First-principles data

Q: What does r2SCAN meta-GGA give for orthorhombic Sc2HfRu2 (space group Cmmm)?
A: The absorptive part ε2 of the interband dielectric function averaged from 800 to 2500 nm is 18.

Task: estimate the r2SCAN meta-GGA result for tetragonal Y2MgCBi (space group P4/mmm).
Answer: absorptive part ε2 of the interband dielectric function averaged from 800 to 2500 nm 11

Task: estimate the r2SCAN meta-GGA result for rhombohedral Sr2Mg3Au6 (space group R-3c).
Answer: absorptive part ε2 of the interband dielectric function averaged from 800 to 2500 nm 36

Task: estimate the r2SCAN meta-GGA result for monoclinic Ti3Rh2Pd2 (space group C2/m).
Answer: absorptive part ε2 of the interband dielectric function averaged from 800 to 2500 nm 43

Q: What does r2SCAN meta-GGA give for tetragonal V5W11 (space group P4/mmm)?
A: The absorptive part ε2 of the interband dielectric function averaged from 800 to 2500 nm is 33.

Task: estimate the r2SCAN meta-GGA result for tetragonal FeCoGa2 (space group I4/mmm).
Answer: absorptive part ε2 of the interband dielectric function averaged from 800 to 2500 nm 29

Q: What does r2SCAN meta-GGA give for CaScZrIr2 (space group I-4m2)?
A: The absorptive part ε2 of the interband dielectric function averaged from 800 to 2500 nm is 21.

Task: estimate the r2SCAN meta-GGA result for orthorhombic VIrB3 (space group Cmcm).
Answer: absorptive part ε2 of the interband dielectric function averaged from 800 to 2500 nm 38